a-SiCN:H with 21 at.% H (modeled as Si46N32C26H28), one Xe atom by transition-state theory on r2SCAN+rVV10 (remark: not checked against measurements; the glass is a bond-switching model; uncertain by an order of magnitude or more; a real film may be far more permeable; in some cells counted from a lower form of the glass, or the gas only turns or shifts at the saddle) -> log10 of the permeability in mol/(m s Pa) (dilute gas, 25 °C, median over 5 cells) -90.8, log10 of the permeability in mol/(m s Pa) (dilute gas, 200 °C, median over 5 cells) -62.6, log10 of the permeability in mol/(m s Pa) (dilute gas, 400 °C, median over 5 cells) -48.3